Task: estimate the HSE result for Lu3ScC3 (Cc).
Answer: hole effective mass (harmonic mean over directions) 0.231 m_0, G_Hill 52.35 GPa, VRH-averaged elastic modulus E 134.1 GPa, mixing enthalpy with respect to I-43d Sc4C3 and I-43d Lu4C3 12.24 meV/atom, ν_VRH 0.281 and aggregate compressional wave velocity V_P 4.277 km s⁻¹

Task: estimate the optPBE-vdW result for the (001) surface of Ag2SrTe2 (C2/c) (10.1 Å thick film).
Answer: VBM depth below vacuum 4.94 eV

Q: What does MACE-MPA-0+D3(BJ) (machine-learned potential) give for LaSeS (Cm)?
A: The volume per atom is 26.8 Å3/atom.

Task: estimate the r²SCAN result for AgTa8 (I4/mmm).
Answer: volume per atom 18.0 Å3/atom

Q: What does GGA-PBEsol give for Sc4S5Se (C2/m)?
A: The bulk modulus K is 53 GPa.

Q: What does GGA-PBEsol give for the (11-20) surface of Li2S (P63/mmc) (3.9 Å thick film)?
A: The VBM depth below vacuum is 4.60 eV.

Q: What does SOGGA give for CuRhIrSc3 (C2/m) (remark: doubtful: it includes the strain energy of another functional's geometry)?
A: The mixing enthalpy with respect to Cmmm Sc3Ir2Cu and Cmmm Sc3Rh2Cu is -4.055 meV/atom.

Q: What does GGA-PBEsol give for an In dopant on a Ge site (InGe) (6-fold site) in SrGe2O5 (C2/c) (sublattice concentration 1/8)?
A: The computed maximum gap around the Fermi energy is 2.453 eV and the computed highest occupied to lowest unoccupied eigenvalue gap is 0.000 eV.

Q: What does HSE give for InO (I4/mmm)?
A: The computed maximum gap around the Fermi energy is 1.610 eV and the computed highest occupied to lowest unoccupied eigenvalue gap is 1.610 eV.

Q: What does HISS give for the (100) surface of PtRh3 (I4/mmm) (9.5 Å thick film)?
A: The computed E_gap is 0.00 eV.

Task: estimate the PET-OMAD-S (machine-learned potential) result for the (101) surface of AlTi5Sb2 (I4/mcm) (6.9 Å thick film).
Answer: surface energy γ 1.68 J/m^2

Q: What does r²SCAN give for PtCu3 (I4/mmm)?
A: The unit cell dimension a is 3.719 Å, the unit cell dimension c is 14.46 Å, the mass density is 12.81 g cm⁻³, the mean NN distance is 2.589 Å and the min. internuclear distance is 2.586 Å.

Q: What does GGA-PBEsol give for Bi2Ni4Zr3Sb2 (Fmm2)?
A: The computed maximum gap around the Fermi energy is 0.433 eV and the computed highest occupied to lowest unoccupied eigenvalue gap is 0.433 eV.

Experiment gives GeO2 (phase not stated) a formation enthalpy of -580 kJ/mol (298 K).
Task: estimate the r²SCAN result for alpha-PbO2-type GeO2 (Pbcn).
Answer: formation energy -1.78 eV per atom

Task: estimate the r2SCAN+SOC result for a Na dopant on a Mg site (NaMg) in hexagonal MgB2 (sublattice concentration 1/8).
Answer: D(E) averaged from about 0.4 eV below to about 0.4 eV above E_F 0.217 states/eV per atom

Q: What does HSE give for a P dopant on a N site (PN) in Ir2LaB2N (I4/mmm) (sublattice concentration 1/5)?
A: The D(E) averaged from about 0.4 eV below to about 0.4 eV above E_F is 0.095 states/eV per atom.

Q: What does r2SCAN+SOC give for a Cl dopant on a C site (ClC) (next to 6 Zr) in TiZr5C6 (P-1) (sublattice concentration 1/18)?
A: The D(E) averaged from about 0.4 eV below to about 0.4 eV above E_F is 0.174 states/eV per atom.

Task: estimate the r²SCAN result for the (101) surface of Zn4CuHf5 (P4/mmm) (9.5 Å thick film).
Answer: work function Φ 4.06 eV

Q: What does rVV10 give for an isolated sheet of Sn3ZrSe8 (P2/m) (1-layer)?
A: The formation energy is -0.42 eV per atom.

Task: estimate the HSE result for a Pb dopant on an Ag site (PbAg) in AgCsO (I4/mmm) (sublattice concentration 1/12).
Answer: computed maximum gap around the Fermi energy 1.689 eV, computed highest occupied to lowest unoccupied eigenvalue gap 0.975 eV, total magnetic moment per cell 1 μ_B and largest local magnetic moment (spin contribution) 0.075 μ_B

Q: What does r²SCAN give for Pd2Hf (I4/mmm)?
A: The volume per atom is 16.8 Å3/atom.

Q: What does N12-SX give for GaAgP2S6 (C2)?
A: The computed E_gap is 2.10 eV.

Task: estimate the HSE result for a Pb dopant on a Ga site (PbGa) in Ga2La (Fd-3m) (dopant: Pb, 25%).
Answer: D(E) averaged from about 0.4 eV below to about 0.4 eV above E_F 0.421 states/eV per atom

Q: What does HISS give for a neutral La interstitial (La_i) in InLa4Ge (P21/m) (24-atom host supercell)?
A: The D(E) averaged from about 0.4 eV below to about 0.4 eV above E_F is 0.750 states/eV per atom.